Simulation summary

Within PET-OMat-S+D3(BJ) (machine-learned potential), BiSb₃S₂Se₂Te₂ [No. 6] is found to have a bulk modulus K of 32 GPa.

Within SevenNet-0 (machine-learned potential), NaSrGaF6 [P312] is found to have a bulk modulus K of 53 GPa.

ordered AgInS₀.₅Te₀.₅Se [No. 5] was studied in hybrid DFT (HSE06), where its bulk modulus K equals 47 GPa.

Al₃Ni₂Rh [No. 123] was studied in MACE-MPA-0 (machine-learned potential), where its bulk modulus K equals 180 GPa.

Within SevenNet-l3i5 (machine-learned potential), PbInTlHgBr₄ [No. 8] (remark: doubtful: it relaxed to a cell whose proportions differ from the given one's by over 8%) is found to have a bulk modulus K of 3 GPa.

Within DFT (PBEsol), Ca₄H₇F [No. 215] is found to have a bulk modulus K of 51 GPa.

PtCoFe [No. 187] was studied in SevenNet-l3i5 (machine-learned potential), where its bulk modulus K equals 322 GPa.

Within PET-MAD-S 1.6 (machine-learned potential), Mg2Zn3Se5 [I-4m2] is found to have a bulk modulus K of 55 GPa.

Within DFT (r2SCAN), GdPd2Ga3 [P6/mmm] is found to have a bulk modulus K of 122 GPa.

Mn₂LuC₂ [No. 70] was studied in MACE-MPA-0 (machine-learned potential), where its bulk modulus K equals 224 GPa.

Within rVV10, VZrHfS₆ [No. 149] is found to have a bulk modulus K of 41 GPa.

Within DFT (PBEsol), Fe₂CrMn₅Mo₄ [No. 12] is found to have a bulk modulus K of 304 GPa.

ZnPtRuCu₂ [No. 5] was studied in PET-OMAD-S (machine-learned potential), where its bulk modulus K equals 191 GPa.

Within DFT (r2SCAN), AuRb₃KBr₂Cl [No. 6] is found to have a bulk modulus K of 14 GPa.

IrRuMgGe [No. 216] was studied in DFT (PBEsol), where its bulk modulus K equals 210 GPa.

Within DFT (PBEsol), Na₅AsO₄Te [No. 129] is found to have a bulk modulus K of 32 GPa.